HSE06 run on triclinic GaAuTe3 (P-1), (010) surface plane, 12.8 Å film (remark: doubtful: it includes the strain energy of another functional's geometry) finished: specific surface energy = 0.11 J/m²
PET-OMAD-S (machine-learned potential) run on In2Se (C2/m), (110) surface, 7.8 Å film finished: specific surface energy = 0.29 J/m²
r2SCAN run on tetragonal RuSr2LiO6 (I4/m), (100) surface plane, 8.2 Å film (remark: doubtful: the cells may differ in a second way, such as a distortion that only some of them made, so their differences needn't come from the stated change) finished: specific surface energy = 0.89 J/m²
HSE06 run on tetragonal AuPd2Hf (P4/mmm), (110) surface plane, 7.3 Å film (remark: doubtful: it includes the strain energy of another functional's geometry) finished: specific surface energy = 1.39 J/m²
r2SCAN run on hexagonal AlCu3 (P63/mmc), (0001) surface plane, 8.4 Å film finished: specific surface energy = 1.49 J/m²
HISS+SOC run on monoclinic BaPt2GeBi (P21/m), (010) surface plane, 4.7 Å film (remark: doubtful: it includes the strain energy of another functional's geometry) finished: specific surface energy = 0.59 J/m²
r2SCAN run on tetragonal Sn2NiAuBa (P4/nmm), (100) surface plane, 9.4 Å film finished: specific surface energy = 0.75 J/m²
r2SCAN run on rhombohedral CuAu3Mg4 (R-3m), (11-20) surface plane, 6.8 Å film finished: specific surface energy = 0.95 J/m²
r2SCAN-L run on tetragonal PdLiH (P4/mmm), (110) surface plane, 15.6 Å film (remark: doubtful: it includes the strain energy of another functional's geometry) finished: specific surface energy = 0.92 J/m²
PBEsol run on tetragonal Ti2ZrHfN4 (P4mm), (110) surface plane, 4.4 Å film finished: specific surface energy = 1.56 J/m²
vdW-DF-cx run on Ta5Fe (P4/mmm), (110) surface, 6.7 Å film (remark: doubtful: it includes the strain energy of another functional's geometry) finished: specific surface energy = 3.06 J/m²
optB88-vdW run on V3Cu (Cmmm), (100) surface, 9.2 Å film (remark: doubtful: it includes the strain energy of another functional's geometry) finished: specific surface energy = 2.55 J/m²
r2SCAN+SOC run on tetragonal SnRhSr (P4/nmm), (100) surface plane, 13.4 Å film (remark: doubtful: it includes the strain energy of another functional's geometry) finished: specific surface energy = 0.71 J/m²
HSE06 run on trigonal Al5ScN6 (P31m), (10-10) surface plane, 14.3 Å film finished: specific surface energy = 2.31 J/m²
HSE06 run on orthorhombic Ba3Ge4 (Immm), (010) surface plane, 5.0 Å film (remark: doubtful: it includes the strain energy of another functional's geometry) finished: specific surface energy = 0.72 J/m²
SG4 run on monoclinic RuTi3Zr2N6 (C2/m), (010) surface plane, 13.8 Å film (remark: doubtful: it includes the strain energy of another functional's geometry) finished: specific surface energy = 2.58 J/m²
vdW-DF-cx run on hexagonal CaSr3Ba3 (P63/m), (0001) surface plane, 6.9 Å film (remark: doubtful: it includes the strain energy of another functional's geometry) finished: specific surface energy = 0.51 J/m²
HSE06 run on Ca5Mg (P4/mmm), (110) surface, 11.1 Å film (remark: doubtful: it includes the strain energy of another functional's geometry) finished: specific surface energy = 0.49 J/m²
LDA run on HfTiAuCu (P4mm), (110) surface, 11.6 Å film (remark: doubtful: it includes the strain energy of another functional's geometry) finished: specific surface energy = 2.20 J/m²
r2SCAN+SOC run on rhombohedral Au2PdMg4 (R-3m), (0001) surface plane, 14.6 Å film finished: specific surface energy = 0.87 J/m²
r2SCAN run on PdNiCuIn2 (P3m1), (11-20) surface, 6.4 Å film finished: specific surface energy = 1.11 J/m²
PBEsol run on orthorhombic In5ZnLa6 (Cmmm), (010) surface plane, 16.4 Å film (remark: doubtful: the cells may differ in a second way, such as a distortion that only some of them made, so their differences needn't come from the stated change) finished: specific surface energy = 0.83 J/m²
r2SCAN+rVV10 run on CsScS2 (P63/mmc), (11-20) surface, 7.7 Å film finished: specific surface energy = 0.54 J/m²
r2SCAN run on tetragonal IrSc2Mg (P4/mmm), (110) surface plane, 4.4 Å film finished: specific surface energy = 1.17 J/m²